Computed values

We ran r2SCAN shifted to the HSE06 gap on ScPuS3 (Pnma, no. 62) and found that its calculated absorption threshold measured from the band-gap energy is 0.08 eV, its direct absorption edge (α = 10 μm⁻¹) is 2.45 eV, its absorption coefficient at 589 nm from direct transitions is 0.00 per μm and its η_max of an ideal 0.5 μm thick solar cell (direct transitions only) is 14.4 %.
When CaCuScTe2Se (Cmcm, no. 63) is calculated with r2SCAN shifted to the HSE06 gap, the calculated absorption threshold measured from the band-gap energy is 0.41 eV, the direct absorption edge (α = 10 μm⁻¹) is 2.31 eV, the absorption coefficient at 589 nm from direct transitions is 6.4 per μm and the η_max of an ideal 0.5 μm thick solar cell (direct transitions only) is 21.3 %.
We ran r2SCAN shifted to the HSE06 gap on Li3GaP2 (Ibam) and found that its calculated absorption threshold measured from the band-gap energy is 1.32 eV, its direct absorption edge (α = 10 μm⁻¹) is 2.86 eV, its absorption coefficient at 589 nm from direct transitions is 0.56 per μm and its η_max of an ideal 0.5 μm thick solar cell (direct transitions only) is 7.8 %.
When Rb3TeS2 (P-62m, no. 189) is calculated with r2SCAN+rVV10 shifted to the HSE06 gap, the calculated absorption threshold measured from the band-gap energy is 1.68 eV, the direct absorption edge (α = 10 μm⁻¹) is 2.97 eV, the absorption coefficient at 589 nm from direct transitions is 0.32 per μm and the η_max of an ideal 0.5 μm thick solar cell (direct transitions only) is 4.1 %.